Computed values

Crystal; System; Method; Remark; Result
gas-phase reaction HfF(NMe2)3 → HfF(NMe2)2 + NMe2; -; r2SCAN-D4//PBE0-D3(BJ); not checked against measurements; bond dissociation energy at 298 K (as an enthalpy) 363.2 kJ/mol
gas-phase reaction GeH3(nPr) → GeH3 + nPr; -; PBE0-D3(BJ); -; "bond dissociation energy at 298 K (as an enthalpy) 303.0 kJ/mol; entropy change of the reaction at 298 K and 1 bar 176 J/(mol K)"
gas-phase reaction TaCl5 → TaCl4 + Cl; -; r2SCAN-D4//PBE0-D3(BJ); -; bond dissociation energy at 298 K (as an enthalpy) 364.2 kJ/mol
gas-phase reaction GeI4 → GeI3 + I; -; ωB97M-V//PBE0-D3(BJ); -; "bond dissociation energy at 298 K (as an enthalpy) 206.1 kJ/mol; free energy change ΔG for the reaction at 298 K, 1 bar 160 kJ/mol; free energy change ΔG for the reaction at 500 K, 1 bar 127 kJ/mol; free energy change ΔG for the reaction at 700 K, 1 bar 95 kJ/mol"
gas-phase reaction AlMe3(PMe3) → AlMe3 + PMe3; -; ωB97M-V//PBE0-D3(BJ) in PySCF; this method missed its lab check; bond dissociation energy at 298 K (as an enthalpy) 84.2 kJ/mol
gas-phase reaction MgCp2(SMe2) → MgCp2 + Me2S; -; r2SCAN-D4//PBE0-D3(BJ); not checked against measurements; bond dissociation energy at 298 K (as an enthalpy) 14.5 kJ/mol
gas-phase reaction Ga(iPr-amd) → Ga + iPr-amd; iPr-amd: N,N'-diisopropylacetamidinato; CCSD(T)//PBE0-D3(BJ); not checked against measurements; bond dissociation energy at 298 K (as an enthalpy) 358.6 kJ/mol
gas-phase reaction SiCl3(NEt2) → SiCl2(NEt2) + Cl; -; CCSD(T)//PBE0-D3(BJ); -; bond dissociation energy at 298 K (as an enthalpy) 458.6 kJ/mol